According to SG4, a (100)-oriented surface of Au2YbSi2 [No. 139] (8.5 Å film) (remark: doubtful) has a D(E) averaged from about 0.2 eV below to about 0.2 eV above E_F of 0.331 states/eV per atom.
At the mBEEF level, Y2GeAs [No. 63] shows a D(E) averaged from about 0.2 eV below to about 0.2 eV above E_F of 0.317 states/eV per atom.
At the PBEsol level, a (100)-oriented surface of ZnTi8Sb2 [No. 12] (13.5 Å film) shows a D(E) averaged from about 0.2 eV below to about 0.2 eV above E_F of 1.306 states/eV per atom.
According to PBEsol, a (110)-oriented surface of MoW4Ta3 [No. 123] (11.3 Å film) has a D(E) averaged from about 0.2 eV below to about 0.2 eV above E_F of 0.688 states/eV per atom.